{"compound": "ordered Sc2MnFeSi1.5Ge0.5", "space_group": "Pm, monoclinic", "method": "r2SCAN meta-GGA", "shortest bond length from Ge to its first coordination sphere [angstrom]": 2.524, "first-shell Ge bond distance (max.) [angstrom]": 2.797}
{"compound": "Rh5Ge", "space_group": "C2/m", "method": "r2SCAN meta-GGA", "shortest bond length from Ge to its first coordination sphere [angstrom]": 2.674, "first-shell Ge bond distance (max.) [angstrom]": 2.711}
{"compound": "ordered GeSe0.5Te0.5", "space_group": "P2_1/m, monoclinic", "method": "r²SCAN+rVV10", "shortest bond length from Ge to its first coordination sphere [angstrom]": 2.546, "first-shell Ge bond distance (max.) [angstrom]": 3.399}